Calculations on the cesium rubidium iodide CsRbI$_{8}$ (Pc) (biaxial ε$_{∥}$ = -2%, (001) plane) with revPBE+D3(BJ) yield a calculated bandgap of 1.73 eV.
Calculations on the Ir-Rh-Sn compound IrRh$_{2}$Sn (I4/mmm) with PBEsol yield a calculated bandgap of 0.00 eV.
With HSE06@PBE, we obtain for Be$_{4}$I$_{5}$Br$_{3}$ (P1) (biaxial ε$_{∥}$ = -1%, (001) plane) a calculated bandgap of 5.31 eV.
Calculations on a sheet of WSeTe (+2.4% biaxial strain in its plane) with r2SCAN yield a calculated bandgap of 1.11 eV.
Calculations on Ta2AlN3 (P-6m2) (at 4 GPa) with AM05 yield a calculated bandgap of 0.00 eV.
Calculations on cubic AlLaO$_{3}$ (-2% uniaxial deformation along [001]) with GW (G0W0 from PBE) yield a calculated bandgap of 4.39 eV. When unstrained AlLaO3 (amorphous) is measured, the band gap is 5.6 eV.
Calculations on the potassium lanthanum tin oxide KLaSn$_{2}$O$_{6}$ (P4/mmm) (under an applied pressure of 10 GPa) with GW (G0W0 from PBE) yield a calculated bandgap of 3.33 eV.
With PBE+D3(BJ), we obtain for BiAuAsBr (R3m) (-0.8% uniaxial deformation along [1$\bar{1}$00]) a calculated bandgap of 0.00 eV.
With GW (G0W0 from PBE), we obtain for Os$_{4}$GeSi$_{3}$ (R3) a calculated bandgap of 0.76 eV.
With HSE06@PBE, we obtain for a two-dimensional (2D) nanosheet of Mo$_{2}$SeS$_{3}$ (uniaxial strain ε$_{xx}$ = +1.2%, x ∥ shortest lattice vector) a calculated bandgap of 2.24 eV.
With HSE06, we obtain for cubic perovskite TiPbO$_{3}$ a calculated bandgap of 2.65 eV.
With GFN1-xTB (tight binding), we obtain for 4H-SiC (biaxial ε$_{∥}$ = -0.5%, (0001) plane) a calculated bandgap of 2.39 eV. Experimentally, unstrained SiC (4H, P63mc) has a band gap of 3.3 eV (indirect).